DFT results

We ran r²SCAN on PdO2F (space group C2221, #20) (biaxially strained by +3% in the (010) plane) and found that its computed Eg is 0.00 eV. We ran PBEsol on Mn3Sn2O2 (space group R-3m, #166) and found that its D(E) averaged from about 0.2 eV below to about 0.2 eV above EF is 0.334 states/eV per atom, its spin polarization P close to the Fermi level is -81.70 % and its largest single-site spin moment (m_max) is 1.724 Bohr magnetons. We ran PBEsol on SrCoCuZn (space group R3m, #160) and found that its heat of formation is 0.04 eV per atom. We ran GW (G₀W₀@PBE) on Mg2CdZnO4 (space group Pm, #6) (+1.6% strain applied along the [100] axis) and found that its computed Eg is 2.79 eV. We ran r²SCAN on Ga2Te3 (space group I41md, #109) (in the Al2Te3 lattice) and found that its electron band mass is 0.38 m_0. In the lab, unstrained Ga2Te3 (α, cubic, F-43m) shows an electron mass of 0.39 m_e. When Ti6In2N (space group P4/mmm) is calculated with PET-OMat-S (machine-learned potential), the heat of formation is -0.56 eV per atom. We ran HSE06 on 2H-BaNiO3 (space group P63/mmc, #194) (biaxially strained by -1% in the (11-20) plane) and found that its computed Eg is 3.24 eV. When In4AlP3Sb2 (space group Imm2) is calculated with HSE06, the length of lattice vector a is 4.282 angstrom, the cell parameter along the b axis is 4.309 angstrom, the lattice parameter c is 30.34 angstrom, the crystallographic density Dx is 4.882 g cm⁻³, the average nearest-neighbor distance ⟨dNN⟩ is 2.600 angstrom and the smallest first-neighbour distance of phosphorus is 2.462 angstrom. When Ga7P2As3Sb2 (space group Cm, #8) (pressure: 1 GPa) is calculated with r²SCAN, the mean atomic volume is 23.3 Å³ per atom. We ran HSE06 on Cu3FeSe2S2 (space group Cmm2, #35) and found that its mean atomic volume is 20.8 Å³ per atom. We ran r²SCAN on InSnBi (space group I4mm, #107) and found that its heat of formation is 0.16 eV per atom. When Ba3Al2GeSi (space group Imm2, #44) is calculated with PET-OMat-S (machine-learned potential), the mean atomic volume is 32.1 Å³ per atom.